Formula  Space group  Case  Functional  Remark  Result
tetragonal LiNa2SbSe4  I-4, no. 82  -  PET-OMat-S (machine-learned potential)  without LO-TO splitting  highest-frequency Γ mode without LO–TO splitting 371 cm⁻¹
CsRb2InBr2Cl2  P2/m  -  DFT (LDA)  -  ΔE_f -2.0 eV atom⁻¹
Ir2CuZn3  Cmmm  -  optB86b-vdW  -  DOS near E_F (about ±0.2 eV) 0.195 states/eV per atom
PtIr2Cu3  P-6m2  +1.5% biaxial strain in the (0001) plane  MACE-MPA-0 (machine-learned potential)  without LO-TO splitting  highest-frequency Γ mode without LO–TO splitting 212 cm⁻¹